[binary-encounter-Bethe (BEB) theory on G0W0 levels//ωB97X-D3(BJ)] gaseous BCl2I, name: dichloroiodoborane (remark: not checked against measurements): total electron-impact ionization cross section at 100 eV = 12.7 Å², total electron-impact ionization cross section at 200 eV = 9.56 Å², total electron-impact ionization cross section at 500 eV = 5.36 Å², total electron-impact ionization cross section at 1000 eV = 3.19 Å²
[binary-encounter-Bethe (BEB) theory on G0W0 levels//ωB97X-D3(BJ)] gaseous Hf(SiCl3)Cl3, name: trichloro(trichlorosilyl)hafnium (remark: not checked against measurements): total electron-impact ionization cross section at 100 eV = 25.6 Å², total electron-impact ionization cross section at 200 eV = 19.6 Å², total electron-impact ionization cross section at 500 eV = 11.2 Å², total electron-impact ionization cross section at 1000 eV = 6.71 Å²